1. Se6Sn2V (space group R-3): HSE06+D3(BJ) (remark: not the ground state; doubtful) frequency of the lowest Γ-point optical mode (negative values denote imaginary frequencies) -138.4 1/cm
2. SiO2 (space group P21/c): DFT (PBEsol) frequency of the lowest Γ-point optical mode (negative values denote imaginary frequencies) 17.92 1/cm
3. Bi2GeS4 (space group R-3m): rVV10 frequency of the lowest Γ-point optical mode (negative values denote imaginary frequencies) -44.62 1/cm
4. AlNi (space group P213): DFT (PBEsol) frequency of the lowest Γ-point optical mode (negative values denote imaginary frequencies) 159.7 1/cm